Computed values

crystal, case, theory, remark, result
the reaction Si2H6* + Cl* → SiH3SiH2* + HCl* on Ru/Si-terminated CsCl-type RuSi(110), -, harmonic transition-state theory on rev-vdW-DF2, this method missed its lab check on barriers; an adsorbate has partly split, "log10 of the forward rate constant in s⁻¹ at 200 °C, per site at unit coverages 4.9; log10 of the forward rate constant in s⁻¹ at 300 °C, per site at unit coverages 6.6; log10 of the forward rate constant in s⁻¹ at 400 °C, per site at unit coverages 7.6"
aq. reaction producing GeF(OH)(SiH3)2 + SiH4 from HF + Ge(OH)(SiH3)3, "undissociated molecules at 1 mol/L in pure water, no explicit solvent", LC-ωPBE-D3(BJ)/SMD//B3LYP-D4, checked against only a few measurements; the continuum hydrates HF too weakly, ΔG at 25 °C -46.3 kJ/mol